When Rb$_{2}$CdF$_{2}$Cl$_{2}$ in I4/mmm, #139 is calculated with PET-MAD-S 1.6+D3(BJ) (machine-learned potential) (remark: without LO-TO splitting), the maximum zone-center phonon frequency (no LO-TO splitting) is 339 cm^-1.
We ran MACE-MPA-0+D3(BJ) (machine-learned potential) on HfZr2O6 in P-31m (remark: without LO-TO splitting) and found that its maximum zone-center phonon frequency (no LO-TO splitting) is 720 cm^-1.
We ran r2SCAN meta-GGA on Ta2CrCo in Fm-3m (remark: without LO-TO splitting) and found that its maximum zone-center phonon frequency (no LO-TO splitting) is 273 cm^-1.
When ordered PbSe$_{0.8}$Te$_{0.2}$ in R-3m, #166 (at 8 GPa) is calculated with PET-MAD-S 1.6 (machine-learned potential) (remark: without LO-TO splitting), the maximum zone-center phonon frequency (no LO-TO splitting) is 181 cm^-1.
When CdGaAsS in R3m is calculated with WC (remark: without LO-TO splitting), the maximum zone-center phonon frequency (no LO-TO splitting) is 310 cm^-1.
We ran SevenNet-l3i5 (machine-learned potential) on La$_{4}$Sc$_{4}$SeS in C2/m, #12 (remark: without LO-TO splitting) and found that its maximum zone-center phonon frequency (no LO-TO splitting) is 305 cm^-1.
When La$_{2}$AgZn$_{3}$ in Cm, #8 is calculated with DFT (PBEsol) (remark: without LO-TO splitting), the maximum zone-center phonon frequency (no LO-TO splitting) is 173 cm^-1.
When Ti$_{2}$N in P6$_{3}$/mmc, #194 is calculated with HSE12s+SOC (remark: without LO-TO splitting), the maximum zone-center phonon frequency (no LO-TO splitting) is 497 cm^-1.